Calculated properties

Crystal	Symmetry	System	Functional	Result
K<sub>2</sub>Pd<sub>3</sub>IrTe<sub>4</sub>	P-4m2, #115	wavelength: 633, thickness: 10	r²SCAN	contrast of the reflectance between polarisations at 633 nm 21 points; mean absorption of a small sphere in water from 400 to 700 nm 18.0 μm² per μm³; mean absorption of a small sphere in water from 700 to 1350 nm 23.8 μm² per μm³; mean ε2 of the transitions between bands from 800 to 2500 nm 13.3
SrNi<sub>2</sub>As<sub>2</sub>	I4/mmm, #139	wavelength: 633, thickness: 10	PBEsol	contrast of the reflectance between polarisations at 633 nm 24 points; mean absorption of a small sphere in water from 400 to 700 nm 23.9 μm² per μm³; mean absorption of a small sphere in water from 700 to 1350 nm 7.0 μm² per μm³; mean ε2 of the transitions between bands from 800 to 2500 nm 20.9
KAg<sub>2</sub>Sn<sub>2</sub>	I4/mmm, #139	wavelength: 633, thickness: 10	PBEsol	contrast of the reflectance between polarisations at 633 nm 16 points; redness a* less yellowness b* 14